| compound | system | functional | remark | H − H(separated reactants) at 298 K [kJ/mol] |
|---|---|---|---|---|
| reactant-side complex along the gas-phase abstraction path from TaF$_{5}$ + SiH$_{3}$ to TaF$_{4}$ + SiH$_{3}$F | in the doublet electronic state | PW6B95-D3(BJ)//ωB97X-D3(BJ) | not checked against measurements; strong spin-orbit coupling is left out | -25.2 |
| reactant complex of the gas-phase reaction MoOF4 + cyclo[NHSiH2NHSiH2] → Mo(cyclo[NSiH2NHSiH2])(OH)F4 | singlet; second reactant: a molecular model of a silazane ring of two Si; surface modeled: silicon nitride | r²SCAN-D4//ωB97X-D3(BJ) | not checked against measurements; a structure keeps a stray imaginary mode | -39.1 |
| reactant complex of the gas-phase abstraction Rh(acac)(cod) + OH → Rh(cyclo[CH2CH2CHCHCH2CHCHCH])(acac) + H2O | doublet; acac: acetylacetonate, cod: 1,5-cyclooctadiene | PW6B95-D3(BJ)//ωB97X-D3(BJ) | not checked against measurements | -129.5 |
| Al(C2H5)Cl2···Al(C2H5)2Cl product complex formed by gas-phase ligand exchange between AlCl3 and Al(C2H5)3 | multiplicity = 1 | PW6B95-D3(BJ)//ωB97X-D3(BJ) | not checked against measurements | -173.6 |
| the product complex of the gas-phase silylation Ru(EtCp)(dmpd) + SiH4 → Ru(SiH3)(dmpd) + EtCpH | singlet; EtCpH: 1-ethylcyclopentadiene, dmpd: 2,4-dimethylpentadienyl | ωB97M-V//ωB97X-D3(BJ) | not checked against measurements | 7.5 |
| intermediate formed when MoI$_{4}$ undergoes gas-phase ligand exchange with Al(CH$_{3}$)$_{2}$Cl to yield MoClI$_{3}$ and Al(CH$_{3}$)$_{2}$I | spin multiplicity 3, containing both old and new bonds | PBE0-D3(BJ)//ωB97X-D3(BJ) | not checked against measurements | -67.4 |
| intermediate of the gas-phase ligand exchange Ru(Me-amd)2(CO)2 + BH3 → RuH(Me-amd)(CO)2 + BH2N(C(CH3)(NCH3))(CH3) | singlet, with both the old and the new bonds; Me-amd: N,N'-dimethylacetamidinate | r²SCAN-D4//ωB97X-D3(BJ) | not checked against measurements | -198.5 |
| the reactant complex of the gas-phase ligand exchange RuOF4 + AlCl3 → RuOClF3 + AlCl2F | singlet | PW6B95-D3(BJ)//ωB97X-D3(BJ) | not checked against measurements | -74.6 |
| the reactant complex of the gas-phase reaction Mo(N(CH3)2)4 + HOSiH2OSiH2OH → Mo(OSiH2OSiH2OH)(N(CH3)2)3 + HN(CH3)2 | singlet; second reactant: a molecular model of a pair of neighbouring silanols; surface modeled: silica | r²SCAN-D4//ωB97X-D3(BJ) | not checked against measurements | -63.5 |
| the reactant complex of the gas-phase ligand exchange MoI4 + AlH(CH3)2 → MoHI3 + Al(CH3)2I | triplet | PW6B95-D3(BJ)//ωB97X-D3(BJ) | not checked against measurements | -30.7 |
| prereaction complex for the ligand exchange ScCl$_{3}$(g) + AlH(CH$_{3}$)$_{2}$(g) → ScHCl$_{2}$(g) + Al(CH$_{3}$)$_{2}$Cl(g) | in the singlet electronic state | r²SCAN-D4//ωB97X-D3(BJ) | not checked against measurements | -144.1 |
| reactant complex of the gas-phase oxygen transfer Ni(CO)3 + N2O → NiO(CO)3 + N2 | in the singlet electronic state | PBE0-D3(BJ)//ωB97X-D3(BJ) | not checked against measurements | -19.4 |
| the product complex of the gas-phase ligand exchange AlF3 + AlI3 → AlF2I + AlFI2 | singlet | ωB97M-V//ωB97X-D3(BJ) | not checked against measurements | -181.4 |
| product complex of the gas-phase reaction Ru(EtCp)2 + SiH(NH2)3 → RuH(EtCp) + Si(NH2)3(cyclo[C(CH2CH3)CHCHCHCH]) | singlet; second reactant: a molecular model of a hydride on nitride; surface modeled: silicon nitride | r²SCAN-D4//ωB97X-D3(BJ) | not checked against measurements | 78.5 |
| IrF$_{5}$···HF product complex formed by gas-phase abstraction from IrF$_{6}$ by atomic hydrogen | in the S = 1 spin state | ωB97M-V//ωB97X-D3(BJ) | not checked against measurements; strong spin-orbit coupling is left out | -353.7 |
| the reactant complex of the gas-phase addition Ta((CH3)3CN)(N(CH3)2)3 + BH3 → TaH(BH2NC(CH3)3)(N(CH3)2)3 | singlet | ωB97M-V//ωB97X-D3(BJ) | not checked against measurements | -189.7 |